1. BiPd$_9$Ti$_2$ (space group No. 123): r2SCAN ħω_p 2.46 eV, √⟨v_F²⟩ 2.87 ×10⁵ m/s, resistivity–mean free path product (ρλ) 26.4 ×10⁻¹⁶ Ω m², lowest plasma frequency ω$_p$ 1.78 eV, maximum plasma energy ħω_p 2.74 eV, ρ$_{0λ}$ along the best axis 21.5 ×10⁻¹⁶ Ω m²
2. Al$_4$PtPdY$_2$ (space group No. 38): r2SCAN ħω_p 3.89 eV, √⟨v_F²⟩ 5.62 ×10⁵ m/s, resistivity–mean free path product (ρλ) 19.4 ×10⁻¹⁶ Ω m², lowest plasma frequency ω$_p$ 2.83 eV, maximum plasma energy ħω_p 4.89 eV, ρ$_{0λ}$ along the best axis 12.5 ×10⁻¹⁶ Ω m²
3. La$_5$Sb$_4$S (space group No. 87): r2SCAN+rVV10 ħω_p 2.70 eV, √⟨v_F²⟩ 6.01 ×10⁵ m/s, resistivity–mean free path product (ρλ) 41.0 ×10⁻¹⁶ Ω m², lowest plasma frequency ω$_p$ 2.63 eV, maximum plasma energy ħω_p 2.82 eV, ρ$_{0λ}$ along the best axis 37.6 ×10⁻¹⁶ Ω m²
4. Ti4GaC2 (space group Cmcm): r2SCAN ħω_p 3.40 eV, √⟨v_F²⟩ 3.35 ×10⁵ m/s, resistivity–mean free path product (ρλ) 15.1 ×10⁻¹⁶ Ω m², lowest plasma frequency ω$_p$ 2.66 eV, maximum plasma energy ħω_p 4.47 eV, ρ$_{0λ}$ along the best axis 9.09 ×10⁻¹⁶ Ω m²